First-principles data

Crystal  Case  Functional  Remark  Intensity-weighted ⟨ν̃_harm⟩ [cm⁻¹]  Harmonic wavenumber with deuterium substituted for hydrogen [cm⁻¹]
clean low-quartz SiO2(0001) terminated by siloxane bridges  band of the rock of CH3 bonded to C (mixed with the rock of CH2 bonded to C and N; the lower in wavenumber of 2 such; 2 modes per cell) at the reacting site after the step Hf(NEtMe)4 → Hf(NEtMe)3* + NEtMe*, A_cell = 1.4 nm²  r²SCAN+rVV10  such values missed their lab check in r2SCAN+rVV10; the product may have lower forms  795  588